DFT results

PBEsol ΔSCF on r2SCAN+rVV10 geometries run on α-cristobalite SiO₂(101) surface with 4.9 single silanol groups per nm², Ge atom (in C8H24GeO2SbSi2; bonded to 2 O and Sb, and to O of the surface) of the adsorbed product of the step O-Ge(OMe)3* + Sb(SiMe3)3 → O-Ge(OMe)2(Sb(SiMe3)2)* + SiMe3(OMe) (earlier: Ge(OMe)4 binds at O-H and loses OMe as MeOH), surface concentration Γ = 0.61 nm⁻² (remark: not checked against measurements; a 3p hole stands in for the 3d one; the product may have lower forms; less sure, as electrons probably drifted into a level that the hole pulls down) finished: core-level Ge 3d5/2 binding-energy shift (relative to Ge bonded to 4 O in gaseous Ge(OMe)4) = -0.42 eV